{"formula": "rhombohedral lanthanum oxide fluoride", "xc": "r²SCAN", "specific heat capacity at constant volume cV (T = 298 K) [J/g·K]": 0.374}
{"formula": "InPO4 (indium orthophosphate)", "sg": "I41/amd, #141", "xc": "r²SCAN", "specific heat capacity at constant volume cV (T = 298 K) [J/g·K]": 0.475}